Calculated properties

Mn2Rh3Ge, (010) film, about 13 Å thick (on the ordered crystal's own axes)
functional: r2SCAN
electron work function: 4.64 eV

Ba2ScO4 [I4/mmm], (001) surface, 6.6 Å film
functional: LDA
electron work function: 4.41 eV

SrCaAuZn [Amm2], (010) surface, 4.3 Å film
functional: PBEsol+D3
electron work function: 2.58 eV

TaRuCoZn [F$\bar{4}$3m, No. 216], (110) facet, 8.5 Å thick
functional: HSE06
electron work function: 4.49 eV

Ir$_{5}$CoAl$_{4}$, (110) surface slab, film thickness ~8 Å
functional: PBEsol
electron work function: 5.07 eV

Ti$_{4}$CuGa$_{5}$ [P4/m, No. 83], (110) facet, 17.5 Å thick
functional: LDA
electron work function: 3.76 eV

ZrTi3N2 [Amm2], (010) surface, 3.5 Å film
functional: r2SCAN+SOC
electron work function: 3.77 eV

InAuNiSn [C2/m, No. 12], (010) facet, 8.3 Å thick
functional: r2SCAN
electron work function: 4.39 eV

Rb$_{3}$O$_{4}$F [I4/mmm, No. 139], (100) facet, 6.1 Å thick
functional: HSEsol
electron work function: 4.14 eV

Fe2Al [I4/mmm], (101) surface, 13.6 Å film
functional: HSE06
electron work function: 3.71 eV

Pd$_{2}$Zn$_{5}$, (100) surface slab, ≈13 Å thick, Zn → Li substitution at the outermost Zn sites
functional: HSE06
electron work function: 3.48 eV

MgNi$_{6}$Ga$_{8}$ [R$\bar{3}$, No. 148], (0001) facet, 9.6 Å thick
functional: r2SCAN
electron work function: 4.62 eV

ScZr$_{5}$Rh$_{6}$ [Cmmm, No. 65], (010) facet, 6.9 Å thick
functional: r2SCAN
electron work function: 4.00 eV

Nb$_{3}$MoRu$_{2}$, (010) surface slab, t$_{film}$ ≈ 13 Å, surface ∥ parent {110}_cubic
functional: LDA
electron work function: 4.72 eV

ReTe$_{2}$, (001) surface slab, ≈13 Å thick, Te → Se substitution at the outermost Te sites
functional: r2SCAN+rVV10
electron work function: 5.01 eV

TiRh$_{2}$Sn [I4/mmm, No. 139], (100) facet, 8.2 Å thick
functional: r2SCAN
electron work function: 4.31 eV

CaNi$_{4}$Sn$_{6}$ [I$\bar{4}$2m, No. 121], (001) facet, 14.0 Å thick
functional: GAM
electron work function: 4.19 eV

Sc$_{2}$InSe [P6$_{3}$/mmc, No. 194], (11$\bar{2}$0) facet, 9.1 Å thick
functional: r2SCAN+SOC
electron work function: 3.05 eV

NbAu$_{2}$Ag [R3m, No. 160], (11$\bar{2}$0) facet, 5.8 Å thick
functional: HSE06
electron work function: 4.39 eV

Sc$_{3}$IrGa$_{2}$Al$_{3}$ [P$\bar{6}$2m, No. 189], (10$\bar{1}$0) facet, 5.7 Å thick
functional: PBEsol
electron work function: 3.57 eV

Sr$_{2}$Au$_{2}$PAs [P$\bar{6}$m2, No. 187], (11$\bar{2}$0) facet, 6.6 Å thick
functional: optB88-vdW
remark: doubtful
electron work function: 4.14 eV

Ba$_{2}$YOsO$_{6}$ [Fm$\bar{3}$m, No. 225], (110) facet, 5.9 Å thick
functional: PBEsol
remark: not the ground state
electron work function: 2.96 eV

NpCl$_{4}$ [I4$_{1}$/amd, No. 141], (110) facet, 14.5 Å thick
functional: PBEsol
remark: doubtful
electron work function: 6.32 eV

RhCu$_{2}$Al$_{3}$ [P$\bar{3}$m1, No. 164], (11$\bar{2}$0) facet, 8.4 Å thick
functional: r2SCAN
electron work function: 4.71 eV